[r²SCAN+rVV10 with HSE06 band edges] Bi2Te3 on SnSe (remark: unreliable, as it has next to no gap; this method failed a lab check: barrier for holes): valence band offset (SnSe relative to Bi2Te3) = 0.807 eV
[r²SCAN+rVV10 with HSE06 band edges] monolayer MgCl2 stacked on monolayer ZrNI (remark: this method failed a lab check: barrier for holes): valence band offset (ZrNI relative to MgCl2) = 3.86 eV